Simulation summary

When a neutral vacancy on the Ru sublattice (site 2 of 3) in PdRu3Sc4 in P4/mmm, #123 (cell size N_atoms = 32) is calculated with r²SCAN, the average outward displacement of the defect's nearest neighbors is 0.034 Å and the largest atomic shift in the host crystal is 0.035 Å.

We ran r²SCAN on a neutral Ca-on-Sr antisite in SrCa3Mg4 in P4/mmm (32-atom cell) and found that its average outward displacement of the defect's nearest neighbors is -0.067 Å and its largest atomic shift in the host crystal is 0.067 Å.

We ran r²SCAN on a neutral vacancy on the Ga sublattice in GaCoRhNb in I-4m2, #119 (cell size N_atoms = 32) and found that its average outward displacement of the defect's nearest neighbors is -0.051 Å and its largest atomic shift in the host crystal is 0.189 Å.

We ran r²SCAN+rVV10 on a neutral Te-on-W antisite in ordered TiW0.5Mo0.5Te4 in P-6m2, #187 (cell size N_atoms = 48) and found that its average outward displacement of the defect's nearest neighbors is 0.236 Å and its largest atomic shift in the host crystal is 0.339 Å.

We ran r²SCAN on a neutral vacancy on the P sublattice (site 3 of 6) in GaIn5P6 in Cm, #8 (cell size N_atoms = 36) and found that its average outward displacement of the defect's nearest neighbors is -0.146 Å and its largest atomic shift in the host crystal is 0.570 Å.

When a neutral vacancy on the Zn sublattice in GaZnIr in P-62m, #189 (cell size N_atoms = 27) is calculated with r²SCAN, the average outward displacement of the defect's nearest neighbors is -0.037 Å and the largest atomic shift in the host crystal is 0.130 Å.

When a neutral vacancy on the Hf sublattice (site 1 of 4) in ordered Hf0.8Zr0.2S0.2Se1.8 in P3m1, #156 (cell size N_atoms = 45) is calculated with r²SCAN+D3(BJ), the average outward displacement of the defect's nearest neighbors is -0.124 Å and the largest atomic shift in the host crystal is 0.147 Å.

When a neutral Se vacancy (next to 2 Sn and 1 Ta) in ZrTaSn2Se8 in P2/m (36-atom cell) is calculated with r²SCAN+D3(BJ), the average outward displacement of the defect's nearest neighbors is 0.082 Å and the largest atomic shift in the host crystal is 0.504 Å.

When a neutral vacancy on the La sublattice (site 1 of 2) in C-type La2O3 (cell size N_atoms = 40) is calculated with r²SCAN, the average outward displacement of the defect's nearest neighbors is 0.475 Å and the largest atomic shift in the host crystal is 0.766 Å.

We ran GGA-PBEsol on a neutral vacancy on the Ca sublattice in MoCaSiO5 in C2/c, #15 (cell size N_atoms = 32) and found that its average outward displacement of the defect's nearest neighbors is 0.125 Å and its largest atomic shift in the host crystal is 0.219 Å.

We ran HSE on a neutral vacancy on the O sublattice (site 1 of 4) in WSn3Cd3O12 in R3, #146 (cell size N_atoms = 38) and found that its average outward displacement of the defect's nearest neighbors is 0.016 Å and its largest atomic shift in the host crystal is 0.533 Å.

We ran r²SCAN on a neutral vacancy on the Mo sublattice in MoYN3 in Ama2, #40 (cell size N_atoms = 30) and found that its average outward displacement of the defect's nearest neighbors is 0.068 Å and its largest atomic shift in the host crystal is 1.530 Å.